First-principles data

Crystal & Case & Method & Remark & (+1/-1) CTL below the CBM (hydridic H only at charge -1) [eV] \\
\hline
interstitial H in amorphous InGaZnO4 (cooled at 270 K/ps) & mean over sites & HSE06 (relaxed in HSE06) & a learned potential made the glass; not checked against measurements; the RPA puts such levels lower in energy & -0.76 \\